Calculated properties

We ran r2SCAN on Zr3TaC3Bi2 (P3m1) and found that its magnetic moment per atom is 0.0 Bohr magnetons per atom.
When cubic Ni6IrPd (Fm-3m) is calculated with r2SCAN, the magnetic moment per atom is 0.8 Bohr magnetons per atom.
When orthorhombic K2CuVTe4 (Fddd) is calculated with r2SCAN+rVV10, the magnetic moment per atom is 0.0 Bohr magnetons per atom.
We ran r2SCAN on BiTa7O19 (P-6c2) and found that its magnetic moment per atom is 0.0 Bohr magnetons per atom.
When monoclinic Sr2Mg3Se5 (C2/m) is calculated with r2SCAN+rVV10, the magnetic moment per atom is 0.0 Bohr magnetons per atom.
We ran r2SCAN on monoclinic LiLa3Mg2Ag3As6 (Cm) and found that its magnetic moment per atom is 0.0 Bohr magnetons per atom.
We ran r2SCAN+rVV10 on monoclinic Li4Ba3Si2N6 (C2/m) and found that its magnetic moment per atom is 0.0 Bohr magnetons per atom.
When Li2In (P6/mmm) is calculated with r2SCAN, the magnetic moment per atom is 0.0 Bohr magnetons per atom.
We ran r2SCAN on Ca2AgN (Cmcm) and found that its magnetic moment per atom is 0.0 Bohr magnetons per atom.
We ran r2SCAN on orthorhombic Ta3Ni4Si4 (Immm) and found that its magnetic moment per atom is 0.0 Bohr magnetons per atom.
We ran r2SCAN on orthorhombic CaV2O6 (Pbcn) and found that its magnetic moment per atom is 0.0 Bohr magnetons per atom.
When orthorhombic SeO2 (P212121) is calculated with r2SCAN+D4, the magnetic moment per atom is 0.0 Bohr magnetons per atom.
We ran r2SCAN+rVV10 on monoclinic OsRe2I9 (P21/m) and found that its magnetic moment per atom is 0.0 Bohr magnetons per atom.
When scheelite SrWO4 (I41/a) is calculated with r2SCAN+rVV10, the magnetic moment per atom is 0.0 Bohr magnetons per atom.
When Rh3Sn (P63/mmc) is calculated with r2SCAN, the magnetic moment per atom is 0.0 Bohr magnetons per atom.
When orthorhombic MnAl2B (Pmmn) is calculated with r2SCAN, the magnetic moment per atom is 0.0 Bohr magnetons per atom.